Calculated properties

According to DFT (LDA), wurtzite AlN with 33.3% La on the cation sublattice ((0001) film at +2% biaxial strain, one quasi-random Al32La16N48 cell, single domain) (remark: the same calculation in r2SCAN+rVV10 missed its lab check) has a d33,f along the film normal of 6.97 pm/V.
According to scalar-relativistic CCSD(T), an isolated pair of neutral Si and Lu atoms (lowest electronic state found, head-on collision, by centre-of-mass energy) (remark: not checked against measurements) has a minimum interatomic separation R_min in a collision at 1000 eV of 0.556 Å.
According to rev-vdW-DF2//r2SCAN+rVV10, the etch step (*O)Si(OH)3 + H3PO4(g) → *OH + Si(OH)3(OPO(OH)2)(g) (H3PO4 breaking the last Si-O back bond; once the site has reacted with 2 H2O) on amorphous SiO2 with a surface OH concentration of 4.1 × 10¹⁴ cm⁻² (at the Si that starts bonded to O at 1.61, O at 1.61, O at 1.63 and O at 1.65 Å, whose 1.63 Å bond breaks, 1.45 nm² cell) (remark: r2SCAN+rVV10 missed its lab check on barriers; a higher saddle may lie on the way; one patch of a glass that a learned potential made; one site of one small amorphous model; the surface is metastable, as it has a lower form) has a ΔE‡ relative to the adsorbed reactants of 1.89 eV, a transition-state energy relative to the separated reactants of 0.37 eV, a reverse barrier height measured from the adsorbed product state of 1.03 eV and an effective activation energy Ea,eff (largest rise from any state to any subsequent state, desorption included) of 1.89 eV.
According to transition-state theory on RPBE, a single Ru adatom on Bi-substituted Co(0001) (Bi in 1/4 of the top layer) (remark: not checked against measurements; the adatom is metastable, as it's lower once it enters or rearranges the surface; the added element's arrangement is assumed; the prefactor is assumed, and may be tenfold off) has a site-exchange rate per path with a top-layer atom, 25 °C of 33000 s⁻¹, a site-exchange rate per path with a top-layer atom, 100 °C of 1.2e+06 s⁻¹, a site-exchange rate per path with a top-layer atom, 250 °C of 7.3e+07 s⁻¹ and a site-exchange rate per path with a top-layer atom, 400 °C of 7.1e+08 s⁻¹.
According to r2SCAN with HSE06 band edges, a Hf-for-B substitution (Hf(B)) in cubic boron nitride (space group F-43m, No. 216) (with the pure elements as reservoirs) (remark: not converged with the cell's size; not checked against measurements) has a formation energy (EF = Eg/2) of 8.13 eV and a preferred defect charge q with the electron chemical potential at mid-gap of 1 e.
According to harmonic transition-state theory on r2SCAN+rVV10//rev-vdW-DF2, the reaction Rh(acac)(CO)2* → Rh(CO)2* + acac* on Rh(111) precovered with 1.3 acac per nm² (1.57 nm² cell, acac: acetylacetonate) (remark: the same calculation in rev-vdW-DF2 missed its lab check on clean surfaces' barriers; the slab's lower magnetic state isn't used; may be too fast, as any rise to the separated fragments isn't counted) has a log10 of the forward rate constant in s⁻¹ at 200 °C of 0.1, a log10 of the forward rate constant in s⁻¹ at 300 °C of 2.6, a log10 of the forward rate constant in s⁻¹ at 400 °C of 4.4 and a common logarithm of the reaction probability per surface collision from the gas phase at 300 °C, layer blocking not included of 0.0.
According to r2SCAN-D4//ωB97X-D3(BJ), the gas-phase ion-pair formation e⁻ + Mo(vinyl)F5 → MoF5⁻ + C2H3⁺ + e⁻ (remark: not checked against measurements) has a 0 K thermochemical threshold energy of 7.46 eV.
At the optB88-vdW//rev-vdW-DF2 level, the reaction Al(CH3CH(CH2)CH3)3* → Al(CH3CH(CH2)CH3)2* + CH3CH(CH2)CH3* on Al-terminated θ-CuAl2(001) (remark: the same calculation in rev-vdW-DF2 missed its lab check; no saddle, as the path falls straight to the products) shows a proposed-path barrier height above the adsorbed initial state of 0.19 eV and an apparent barrier along the proposed path, referenced to the gas-phase reactant of -1.27 eV.
According to DD-PBE0, an O vacancy in amorphous In-Ga-Zn oxide (In:Ga:Zn = 2:1:3) (Fermi level at the conduction band minimum, against ½O2) (remark: a learned potential made the glass; not checked against measurements) has an inter-sample standard deviation of the defect formation energy at its most stable site, charge +2 of 0.38 eV and an inter-sample standard deviation of the defect formation energy at its most stable site, charge 0 of 0.14 eV.
According to rev-vdW-DF2//r2SCAN+rVV10, a full inhibitor layer of methanesulfonic acid (bound by MeSO3H + NH2* → CH3SO3* + NH3) on a-Si3N4 with 4.3 NH2/nm² and 4.3 NH/nm² (1.16 nm² cell, 3.4 molecules per nm²) (remark: r2SCAN+rVV10 missed its lab check on layers' densities and losses; one patch of a glass that a learned potential made; the slab has a lower form) has a mean reaction energy per molecule of -0.87 eV and a ΔEr of re-attaching the weakest-held molecule of -0.75 eV.
According to r2SCAN+rVV10, wurtzite ZnO with Be on 25% of the cation sites ((0001) film at -3% biaxial strain, one quasi-random Zn36Be12O48 cell, single domain) (remark: not checked against measurements) has a piezoelectric modulus e31 of -0.97 C/m2, a piezoelectric modulus e15 of -0.61 C/m2 and a substrate-clamped piezoelectric coefficient (e31,f) of -1.16 C/m2.
According to HSE06 on r2SCAN geometries, a Zn atom (bonded to 4 O at 1.99 to 2.18 Å) in amorphous phase of In-Ga-Zn-O with 5:1:3 cation stoichiometry (defect-free, quenched sample 3) (remark: such values missed their lab check; a learned potential made the glass) has a ⁶⁷Zn NQCC (C_Q) of 37.0 MHz.
According to LAK on r2SCAN geometries, an O atom (bonded to 3 In; 3.99 Å from the defect) at interstitial H (charge +1; as a hydroxyl; nearest metals Zn at 2.4 Å, In at 2.5 Å, Zn at 2.6 Å, In at 2.7 Å and Ga at 3.0 Å) in amorphous phase of In-Ga-Zn-O with 4:2:3 cation stoichiometry (remark: such values missed their lab check; a learned potential made the glass) has a ¹⁷O quadrupole coupling constant (C_Q) of 4.29 MHz.
According to r2SCAN+rVV10, a single Sb atom adsorbed on clean AlN(10-10) (unreacted with the surface) (remark: this method missed its lab check) has a −E_ads, relative to the free atom (positive for stable adsorption) of 2.31 eV.
According to PBEsol on r2SCAN geometries, Ga on Al's site in TiAl3 (space group I4/mmm) (the lowest of the inequivalent sites) (remark: not checked against measurements) has a solution energy of Ga relative to bulk Ga and bulk Al of -0.11 eV.
According to harmonic transition-state theory on rev-vdW-DF2, the reaction Ta((CH3)3CN)(N(CH3)2)3* → Ta((CH3)3CN)(CH3NCH2)(N(CH3)2)2* + H* on N-terminated ε-TaN(10-11) (remark: this method missed its lab check on barriers) has a log10 of the forward rate constant in s⁻¹ at 200 °C of 11.6, a log10 of the forward rate constant in s⁻¹ at 300 °C of 11.9, a log10 of the forward rate constant in s⁻¹ at 400 °C of 12.1, a log10 of the reverse rate coefficient in s⁻¹ per surface site at 300 °C, for unit coverages of the reacting species of 1.7 and a log10 of the reactive sticking probability at 300 °C of 0.0.
According to DD-r2SCAN, the vacancy–Na complex (V(O)–Na(Zn)) in zinc oxide (in its lowest form at each charge) (remark: not checked against measurements) has a minimum eigenvalue of the elastic dipole tensor P(q = -1), electron chemical potential at the VBM (positive for a defect that expands the host) of -4.8 eV, an intermediate principal component of the defect elastic dipole in charge state -1, Fermi energy at the valence-band maximum, positive for a defect that expands the host of -4.6 eV and a largest principal value of the elastic dipole tensor in charge state -1 with the Fermi level at the VBM (positive for lattice expansion) of -1.2 eV.
According to r2SCAN-D4//ωB97X-D3(BJ), O⁻ production by DEA to gas-phase SnOF2 with SnF2 as the neutral fragment (remark: not checked against measurements) has a 0 K thermochemical threshold energy of 0.60 eV.
According to r2SCAN + Boltzmann transport with a constant mean free path, tetragonal tetraberyllium boride (space group P4/nmm, No. 129) (r2SCAN structure) (remark: this method missed its lab check; so anisotropic that a polycrystal's value can lie far from the mean) has a Hall carrier density at 295 K from the absolute value of the average Hall coefficient of 8.92 ×10²² cm⁻³ and a carrier Hall mobility normalised to a mean free path of 1 nm at 295 K of 0.496 cm²/(V s).
At the detailed balance with unit sticking on optB88-vdW//rev-vdW-DF2 level, Ni(CO)4(ads) on NiAl(110) with Al/Ni termination (remark: the same calculation in rev-vdW-DF2 missed its lab check on binding energies) shows a base-10 logarithm of the desorption rate constant in s⁻¹ at 200 °C of 11.4, a base-10 logarithm of the desorption rate constant in s⁻¹ at 300 °C of 12.3 and a base-10 logarithm of the desorption rate constant in s⁻¹ at 400 °C of 13.0.
According to B2GP-PLYP-D3(BJ)//ωB97X-D3(BJ), the gas-phase dissociative ionization e⁻ + SiMe2(OtBu) → SiMe(OtBu) + CH3⁺ + 2 e⁻ (remark: not checked against measurements) has a 0 K thermochemical threshold energy of 11.98 eV.
According to r2SCAN-D4//ωB97X-D3(BJ), gaseous SnH2(iPr) (name: dihydrido(isopropyl)tin) (remark: not checked against measurements) has an IP_vert of 7.68 eV, an adiabatic IP of 7.02 eV, a vertical electron affinity (VEA) of 1.11 eV, an adiabatic electron affinity (EA_a) of 1.75 eV and an anion VDE of 2.10 eV.
According to PBEsol ΔSCF on r2SCAN+rVV10 geometries, a Cl atom (in C2H6ClSi; bonded to Si, and to Ru of the surface) of reacted SiMe2Cl2 (split into C2H6ClSi (on O and Ru) and Cl (on Ru)) on Ru(0001)-(2×2) with 0.25 ML of O in hcp sites (coverage 0.99 per nm²) (remark: not checked against measurements; other products may be lower) has a core-level Cl 2p3/2 binding-energy shift (relative to Cl bonded to Si in gaseous SiMe2Cl2, after adding the adsorbate-free surface's work function) of -0.99 eV.
According to rev-vdW-DF2, the reaction Ir(acac)(CO)2* → Ir(acac)(CO)* + CO* on Ir(111) precovered with 7.4 O per nm² (1.61 nm² cell, acac: acetylacetonate) (remark: this method missed its lab check on clean surfaces' barriers) has a saddle-point energy with respect to the gaseous reactant of -1.29 eV and a ΔETS relative to the clean surface (gas-phase reference for both) of 1.28 eV.